r²SCAN + SOC run on Sr2SnS4 (Pnma) finished: VB spin splitting = 0.00 meV, valence-band spin-splitting coefficient α = 0.00 eV Å, spin-splitting energy ΔE (CB) = 0.00 meV, conduction-band spin-splitting coefficient α = 0.00 eV Å
r²SCAN+U shifted to the HSE06 gap run on KFe3(CO3)4 (C2) finished: calculated energy difference ΔE (absorption onset minus band gap) = 0.09 eV, direct absorption onset at α = 10 μm⁻¹ = 3.16 eV, α at 589 nm (direct transitions only) = 0.00 per μm, ideal solar cell efficiency η (thickness L = 0.5 μm, direct absorption) = 14.0 %
DFT (r2SCAN) run on ScNi3Si2 (P6/mmm) finished: elastic modulus c11 = 286 GPa, elastic modulus c12 = 95.4 GPa, elastic modulus c13 = 114 GPa, elastic modulus c33 = 396 GPa, elastic modulus c44 = 98.9 GPa
DFT (r2SCAN) run on ReK4O5 (I4) finished: energy above the convex hull = 50 meV/atom, cohesive energy = 4.31 eV/atom, mass density = 3.98 g/cm³, SOC-corrected formation energy = -1.790 eV/atom
DFT (r2SCAN) run on Ga2Ba5 (Ibam) finished: mass density = 4.67 g/cm³
DFT (r2SCAN) run on OsSr2CsO5 (Immm) finished: V/N = 15.9 Å³/atom
DFT (r2SCAN) run on InCu3Ba4 (Pmm2) finished: nearest-neighbour Cu–Cu distance = 2.52 Å, closest Cu–In contact distance = 2.66 Å, closest Ba–Cu contact distance = 3.24 Å
r²SCAN+U run on Sr2MnO6H6 (P21/c) finished: elastic modulus c44 = 36.6 GPa, elastic modulus c55 = 30.3 GPa, elastic modulus c66 = 31.9 GPa, elastic modulus c15 = -3.7 GPa, elastic modulus c25 = -4.2 GPa, elastic modulus c35 = -3.2 GPa
r²SCAN + SOC run on K2B4O9H4 (Pbcn) finished: VB spin splitting = 0.00 meV, valence-band spin-splitting coefficient α = 0.00 eV Å, spin-splitting energy ΔE (CB) = 0.00 meV, conduction-band spin-splitting coefficient α = 0.00 eV Å
DFT (r2SCAN) run on In8Pd6Mg (R-3) finished: compression modulus = 103 GPa
DFT (r2SCAN) run on GaZnCo2 (I4/mmm) finished: shear modulus G = 87.0 GPa, Young's modulus (Y) = 217 GPa, Poisson's ratio ν = 0.25, mass density = 8.94 g/cm³, incompressibility K = 142 GPa, elastic anisotropy (universal index) = 1.4
DFT (r2SCAN) run on Al3Cu2Co (P4/mmm) finished: imaginary part of the interband dielectric function at 3 eV = 15, imaginary part of the interband dielectric function at 5 eV = 8.9
hybrid DFT (HSE06) run on gamma-chlorpropamide (C10H13ClN2O3S) finished: calculated energy band gap = 4.77 eV
r²SCAN+rVV10 run on In2Fr2As2O (C2/m) finished: effective mass of electrons along the crystallographic b axis = 0.14 m_e, me* (10° from a*) = 0.16 m_e, electron effective mass at 10° from the c axis = 0.19 m_e
DFT (r2SCAN) run on BaCuInS3 (Cmcm) finished: elastic modulus c11 = 125 GPa, elastic modulus c12 = 39.0 GPa, elastic modulus c13 = 31.7 GPa, elastic modulus c22 = 83.0 GPa, elastic modulus c23 = 39.1 GPa, elastic modulus c33 = 98.0 GPa
DFT (r2SCAN) run on Ni3Mg2Si5 (Cmc21) finished: density of states at the Fermi energy = 0.25 per eV per atom
DFT (r2SCAN) run on Ti2Nb5Rh (Pbam) finished: ΔEf = -0.18 eV/atom
DFT (r2SCAN) run on sodium cadmium phosphate (Pnma) finished: closest P–O contact distance = 1.53 Å, closest Cd–O contact distance = 2.23 Å, closest Na–O contact distance = 2.33 Å
DFT (r2SCAN) run on NbZnSr2O6 (R-3) finished: site-resolved magnetic moment (Zn) = 0.15 μB, site-resolved magnetic moment (O) = 0.14 μB
r²SCAN + SOC run on C13H16N2O3 (P-1) finished: VB spin splitting = 0.00 meV, valence-band spin-splitting coefficient α = 0.00 eV Å, spin-splitting energy ΔE (CB) = 0.00 meV, conduction-band spin-splitting coefficient α = 0.00 eV Å
r²SCAN+U+rVV10 run on VSnInCl6 (P312) finished: effective density of states in the valence band at 300 K = 1.5e+20 cm⁻³, energy separation to the next valence band of the same spin = 0.04 eV, energy distance to the opposite-spin VBM = 0.18 eV
DFT (r2SCAN) run on ringwoodite (magnesium orthosilicate) finished: density-of-states mass of conduction electrons = 0.40 m_e, electron effective density of states (Nc) at 300 K = 6.5e+18 cm⁻³, gap to the next-higher conduction band = 1.89 eV, hole eff. mass = 4.2 m_e, density of states effective mass of holes = 23 m_e, effective density of states in the valence band at 300 K = 2.7e+21 cm⁻³
r²SCAN+rVV10 run on Bi4La5Te (Immm) finished: reflectance at 450 nm = 37 %, reflectance at 550 nm = 37 %, reflectance at 633 nm = 37 %, reflectance at 650 nm = 37 %
r²SCAN+U run on AcCoIrO6 (P312) finished: avg. spin mag. moment per Ir (own + induced) = 3 μB